Computed values

| crystal | symmetry | method | shear elastic modulus [GPa] | E [GPa] |
|---|---|---|---|---|
| N₄OSi₃Zn | Cc, No. 9 | r²SCAN | 94 | 231 |
| Mn2TiO6 | P-31m | r2SCAN+U | 138 | 348 |
| Cl₂S₄Sc₅ | P3̄m1, No. 164 | r²SCAN | 22 | 54 |
| ZrRhAs | F-43m | r²SCAN | 64 | 169 |
| LaMgVO5 | P21/c | r2SCAN+U | 41 | 105 |
| AuCuO₃ | Cc, No. 9 | r²SCAN | 48 | 126 |
| Cu₂O₁₁Ta₄ | C2, No. 5 | r2SCAN+U | 42 | 117 |
| Li2Ba3Fe4As6 | C2/m | r²SCAN | 30 | 74 |
| CaNiPb3 | Pm-3m | r²SCAN | 7 | 21 |
| Mn₂S₄Sn | Cmmm, No. 65 | r²SCAN | 37 | 91 |
| In₃Se₄Ta | I4̄3m, No. 217 | r2SCAN+rVV10 | 8 | 22 |
| TiSnS4 | P-3m1 | r2SCAN+rVV10 | 25 | 62 |